Simulation summary

Crystal	Space group	Case	Functional	Remark	Result
surface reaction cyclo[CH2CH2CH2CH2CHCH](ads) → cyclo[CH2CH2CH2CHCHCH](ads) + H(ads) on Ir(111)	-	-	rev-vdW-DF2	-	d(C–H) at the transition state for the bond being cleaved 1.46 Å; magnitude of the imaginary frequency at the transition state in the rigid-slab approximation 702 1/cm; net charge on the adsorbate at the saddle point (Bader partitioning) 0.10 e; zero-point energy correction to the forward activation energy -0.09 eV
reaction Sc(MeCp)* → Sc(cyclo[C(CH2)CHCHCHCH])* + H* on Al/Sc-terminated Al3Sc(111)	-	-	optB88-vdW//rev-vdW-DF2	the same calculation in rev-vdW-DF2 missed its lab check; the barrier may be too low, as DFT didn't follow the whole path	transition-state energy relative to the adsorbed reactant 1.03 eV
fluorine substituting for oxygen in amorphous indium zinc oxide with In:Zn = 1:2	-	3-fold O site, pre-defect bonds to Zn of 1.86/1.90/1.90 Å	HSE06	a learned potential made the glass; not checked against measurements; one site in one model	O-vacancy filling reaction energy vs. ½F2 (q_empty = 0, q_filled = +1, EF at CBM, favorable below zero) -4.20 eV; O-vacancy filling reaction energy vs. ½F2 (q_empty = +2, q_filled = +1, EF at CBM, favorable below zero) -4.60 eV
the reaction CH3C(C)CCH* → CH3CC* + CHC* on Ru(0001)	-	-	RPBE//rev-vdW-DF2	-	transition-state energy relative to the adsorbed reactant 1.33 eV
transition state for H penetration into the Rh(111) surface	-	adsorbed hydrogen at 14.2 atoms per nm² (8 per cell), only the most loosely bound atom going subsurface, between its most favorable sites on the surface and at most 2.15 Å below it	rev-vdW-DF2	-	H height above the topmost atoms of the clean surface -0.16 Å; shortest H–Rh distance 1.67 Å; distance between H and its nearest H neighbour in the adsorbed layer 2.97 Å; H Bader charge -0.12 e
Si–N scission of a water-solvated silicon nitride cluster (Si(NH2)F2-N(SiH3)2) by HF in combination with the H3O⁺ cation	-	3 additional explicit water molecules, 1 M preassociated etchant, associative pathway	ωB97M-V/SMD//B3LYP-D4	this method missed its lab check; probably overstates the barrier, as another protonated group would leave first; ωB97M-V's Si-N barriers are far below those from measured etch rates	Gibbs free energy of activation ΔG‡ at 25 °C for the greatest climb from the reactants or any previously reached minimum 33.9 kJ/mol; log10 of the Eyring rate constant per bond (s⁻¹) at 25 °C and 1 M preassociated etchant 6.9
a free-standing (111) film of 5 cation layers cut from polar orthorhombic (Pca21) HfO2	-	polar axis c, with 6 H2O taken up on each face per 45 Å² cell	r²SCAN+rVV10	not checked against measurements	⟨d(M–OH)⟩ for μ_2-OH on the P+ face 2.15 Å; mean q_Bader of OH bound to 2 cations (P+ surface) -0.69 e; ⟨d(M–OH)⟩ for μ_3-OH on the P+ face 2.29 Å; mean q_Bader of OH bound to 3 cations (P+ surface) -0.70 e; mean Bader charge of H2O bound to no cations (at the polarization's positive face) -0.02 e; average M–H2O bond length for H2O attached to 1 metal center at the P+ surface 2.39 Å
TiCl4 on the hydroxylated (111) surface of cubic bixbyite Y2O3, 3.1 bridging OH nm⁻²	-	molecular adsorbate, areal density 0.52 nm⁻²	r²SCAN+rVV10	at best metastable, as a reacted form is lower in r2SCAN+rVV10	Bader charge on the adsorbate (net, positive for electron loss) -0.52 e; vacuum-level change caused by the adsorbate 1.04 eV
gas-phase dissociative ionization e⁻ + AlMe(NH2) → AlMe + NH2⁺ + 2 e⁻	-	-	r²SCAN-D4//ωB97X-D3(BJ)	not checked against measurements	minimum energy thermochemically required for the reaction at 0 K 14.23 eV
gas-phase dissociation ZnCl(NEt2)⁻ → ZnCl⁻ + NEt2	-	-	ωB97M-V//ωB97X-D3(BJ)	not checked against measurements	dissociation energy D_0 1.21 eV
Si dangling bond back-bonded to three Si atoms near the HfO2/Si(001) interface	-	0.6 Å deep in Si, interface 1, top HfO2/Si(001) interface	TASK	one site in one model; a nearby site is lower; a lower state of another sort isn't counted; the same calculation in HSE06 failed its lab check	disproportionation energy U_eff for 2 D^q → D^(q+1) + D^(q−1), q = 0 0.94 eV
one Zn atom on free-standing monolayer 1H-WS2 with two S vacancies, one in each face and as close as they can be	-	where it lands, in a periodic sheet of 79 atoms	r²SCAN+rVV10	-	absolute HOMO level on the vacuum scale, atom side -5.81 eV; lowest unoccupied eigenvalue aligned to the electrostatic vacuum potential on the atom's side -4.57 eV
amorphous In-Ga-Zn oxide (In:Ga:Zn = 1:1:2)	-	O atom (bonded to 2 Ga and 1 Zn; 3.99 Å from the defect) at interstitial H (charge -1; as a hydroxyl; nearest metals Ga at 2.3 Å, Zn at 2.4 Å, Zn at 2.5 Å, Zn at 2.5 Å and In at 3.1 Å)	LAK on r²SCAN geometries	such values missed their lab check; a learned potential made the glass; it may ionize in a larger cell; metals trap two of the electrons, and in HSE06 such forms are almost never as stable as charge +1	¹⁷O quadrupolar coupling constant C_Q 3.63 MHz
bare tungsten(110)	-	tricarbonyl(cycloheptatriene)molybdenum adsorbed on a full inhibitor layer of trimethoxy(propyl)silane (bound by Si(nPr)(OMe)3 → SiC5H13O2* + CH2O* + ½ H2; 2.0 per nm²), surface cell area 1.48 nm², p = 10 Pa	transition-state theory on r²SCAN+rVV10	not checked against measurements; with estimated vibrations	log₁₀ of the equilibrium fractional surface coverage of the undissociated molecule at 250 °C, reactions excluded -6.4
clean (101) facet of anatase-phase TiO2	-	ordered monolayer of the sulfonic acid C6H6O3S (R-SO3H → RSO3* + H*, R = phenyl, H* on a surface anion), areal density 3.45 nm⁻², 2-molecule supercell	BEEF-vdW on rev-vdW-DF2 geometries	this kind of calculation missed its lab check; such changes were mostly too negative	ΔΦ (vacuum level shift, no band bending) -1.06 eV
gaseous RuCl3Br	-	name: bromotrichlororuthenium	ωB97M-V//ωB97X-D3(BJ)	-	Ru 4d component of the MO hosting the attached electron after geometry relaxation of the anion 83 %; Ru 5s component of the MO hosting the attached electron after geometry relaxation of the anion 10 %; Cl 3p component of the MO hosting the attached electron after geometry relaxation of the anion 5 %; rms radius of the added electron's orbital at the anion equilibrium geometry 1.2 Å
glassy HfAl2O5	-	reaction Hf-O + HF → Hf-F + H-O of one molecule with one Hf-O bond, single typical site: bond length 2.12 Å, Hf under attack with 8 O neighbors, departing O with 3 Hf neighbors and angles to the bond of 90° and 95°	PBE0-D3(BJ) on r²SCAN+rVV10 geometries	a learned potential made the glass	theoretical Γ-point band gap of the cell before the molecule is introduced 6.43 eV
non-crystalline InGaZnO4	-	Ga atom (bonded to 5 O at 1.86 to 2.11 Å), non-defective cell, melt-quench realization 1	LAK on r²SCAN geometries	such values missed their lab check; a learned potential made the glass	⁷¹Ga quadrupolar coupling constant C_Q -26.8 MHz
zinc-blende AlP	F-43m	Sn on P's site, charge -1	r²SCAN	-	off-centre shift of tin relative to the lattice site 0.00 Å
zinc-blende InAs	F-43m	P on In's site, charge +2, no free-carrier scattering	PBEsol (partly with r²SCAN force constants) + T-matrix and Boltzmann transport	the same calculation in r2SCAN missed its lab check on dopants that give free carriers; the defect's scattering is probably a little low; the host's gap nearly or wholly closes in this functional	defect density threshold for 10% suppression of κph at room temperature 1.5e+19 cm⁻³; defect density threshold for 50% suppression of κph at room temperature 3.3e+20 cm⁻³
Ti dopant on the Al sublattice at the (11-20)-plane 180° domain wall in wurtzite AlN	-	armchair-type IDB, defect with net charge +1e, defect coverage of one per 107 Å², planar wall displacement	HSE06 on r²SCAN+rVV10 geometries	not checked against measurements; uncorrected for its images' field, which can attract the wall	domain-wall step barrier through the defect, easier direction 1.774 eV; ΔE‡ of the domain-wall step through the defect, harder direction 1.775 eV; overall activation energy for the domain wall to cross the defect, easier direction 2.103 eV; overall energy barrier for the domain wall to pass the defect, harder direction 2.103 eV
rhombohedral LiNbO3	R3c	LiNbO3-type, uniaxial tension along [0001], other stress components relaxed	r²SCAN	past the first instability in r2SCAN	ε_trans along [2-1-10] at ε_axial = +27.5% -2.1 %
F/InP(110) with 12.2 F atoms nm⁻² adsorbed on the originally clean surface	-	simulation cell with a 1.47 nm² cross-section parallel to the surface	r²SCAN+rVV10	a rebuilt layer, which a real surface needn't reach; from a provisional projection	mean ICOHP in the starting surface of the indium–phosphorus back bonds that remain intact, surface In subsequently bonded to 2 added F -4.53 eV; avg. ICOHP (In–P back bonds, intact), after modification, surface In bound to 2 added F -4.62 eV
a-GaZnO (Ga:Zn = 5:1)	-	Ga atom (bonded to 5 O; 3.07 Å from the defect) at interstitial H (charge +1; as a hydroxyl; nearest metals Ga at 2.5 Å, Ga at 2.5 Å, Zn at 2.6 Å, Zn at 2.9 Å and Ga at 3.1 Å)	HSE06 on r²SCAN geometries	such values missed their lab check; a learned potential made the glass	⁷¹Ga quadrupolar coupling constant C_Q -17.8 MHz
amorphous In-Ga-Zn oxide (In:Ga:Zn = 1:4:1)	-	O vacancy (charge +1; the missing O was bonded to 1 In and 2 Ga; nearest metals Ga at 1.8 Å, Ga at 2.0 Å, In at 3.1 Å, Ga at 3.2 Å and Zn at 3.3 Å)	HSE06 on r²SCAN geometries	not checked against measurements; a learned potential made the glass; this form is never the stable one in HSE06	In, Ga and H hyperfine-induced ESR width (SD of the full spectrum about its centre) 112.6 mT; standard deviation of the full EPR spectrum due to In, Ga and H hyperfine splittings excluding the largest-contributing nucleus 7.6 mT; spin delocalization (participation ratio, fraction of the ~170-atom cell) 0.025
wurtzite AlN	P6_3mc	Sb at the Al position, charge state +2, free-carrier scattering neglected, defect concentration 1 × 10²⁰ cm⁻³, T = 300 K, RTA	HSE06 (partly with r²SCAN force constants) + T-matrix and Boltzmann transport	the same calculation in r2SCAN missed its lab check on dopants that give free carriers; the defect's scattering is probably a little low	frequency below which phonons carry 50% of the heat 5.3 THz; phonon mean free path (MFP) at which cumulative κ reaches 50% of the total 92 nm
wurtzite GaN	-	Li at the Ga position, charge 0, spin 1, about Cs symmetry, nucleus: Ga with 4 N at 1.94 to 1.95 Å, 3.54 Å from the atom with the most spin	PBEsol on HSE06 geometries	the isotropic part lacks core polarization	isotropic hyperfine parameter a(⁶⁹Ga) -7.77 MHz; ⁶⁹Ga anisotropic hyperfine parameter b (A∥ = a + 2b) 0.25 MHz
Si(100)-(2×1) with the dangling bond of every dimer atom saturated by one H	-	C atom (in C5H13O2Si; bonded to 3 H and C) of the adsorbed product of the step Si-H* + Si(nPr)(OMe)3 → Si-Si(nPr)(OMe)2* + MeOH, adsorbate coverage of 0.85 per nm²	PBEsol ΔSCF on r²SCAN+rVV10 geometries	its lab check passed, but had no case like this; the product may have lower forms	C 1s XPS peak position on a binding-energy scale zeroed at the adsorbate-free surface's vacuum level and calibrated with one measured line 289.60 eV
gas-phase dissociative ionization e⁻ + TeMe(SMe) → Te(SMe)⁺ + CH3 + 2 e⁻	-	-	ωB97M-V//ωB97X-D3(BJ)	not checked against measurements; a ground state's spin is unsure	minimum energy thermochemically required for the reaction at 0 K 10.36 eV
gaseous RuBr2(CO)3	-	name: dibromotricarbonylruthenium	ωB97M-V without VV10//ωB97X-D3(BJ)	not checked against measurements	mean static electronic polarizability ⟨α⟩ 18.9 Å³
aqueous conversion of [GaCl2(OH)(H2O)2] (trigonal bipyramidal, singlet) to [GaCl2(OH)(H2O)] (tetrahedral, singlet)	-	equation balanced using liquid H2O	PBE0-D3(BJ)/SMD//B3LYP-D4 with no outer waters	not checked against measurements	Gibbs energy change under standard-state conditions at 25 °C -11.6 kJ/mol
clean (111) surface of platinum	-	surface Pt atom (bonded to 9 Pt, and to Ru of the adsorbate; 0.1 Å above the adsorbate-free surface's top heavy atom; one of 2 alike) beside the adsorbed product of the step RuCp2 → Ru(C5H5)* + C5H5*, adsorbate coverage of 0.94 per nm²	r²SCAN+rVV10	the program warned about the relaxation's electronic state; the product may have lower forms	shortest Pt-Pt bond distance 2.73 Å; longest Pt–Pt bond length 2.90 Å; distance from surface Pt to the bonded Ru atom of the adsorbate 2.92 Å